First-principles data

* 4H-SiC [P63mc], vanadium (V, which isn't a vacancy) on Si's site next to interstitial F, 4H polytype, charge -2, spin 1, on the hexagonal site of Si, about Cs symmetry, nucleus: C with 3 Si at 1.81 to 1.88 Å and 1 V at 2.08 Å, 2.08 Å from the atom with the most spin, mean of 3 alike: PBEsol on HSE06 geometries isotropic ¹³C hyperfine coupling a -10.1 MHz, axial ¹³C hyperfine coupling b (A∥ = a + 2b) -0.23 MHz, net spin on the atom (in its Voronoi cell) -0.007 electrons
* C [Fd-3m], B on C's site next to O on C's site, charge 0, spin 1/2, about Cs symmetry, nucleus: C with 4 C at 1.48 to 1.55 Å, 1.48 Å from the atom with the most spin: DD-PBE0 on HSE06 geometries isotropic ¹³C hyperfine coupling a -26.0 MHz, axial ¹³C hyperfine coupling b (A∥ = a + 2b) 1.14 MHz, net spin on the atom (in its Voronoi cell) -0.002 electrons